DFT results

L21 Ru2MnGe was studied in RPBE (remark: in its own antiferromagnetic order), where its net spin moment equals 0.00 Bohr magnetons per atom.

Within optB86b-vdW, AuBe5-type ZrNi5 (space group No. 216) is found to have a net spin moment of 0.00 Bohr magnetons per atom.

Within AM05, A15 V3Ge (space group Pm-3n) is found to have a net spin moment of 0.00 Bohr magnetons per atom.

trirutile cobalt(II) antimonate was studied in RPBE (remark: in its own antiferromagnetic order), where its net spin moment equals 0.00 Bohr magnetons per atom.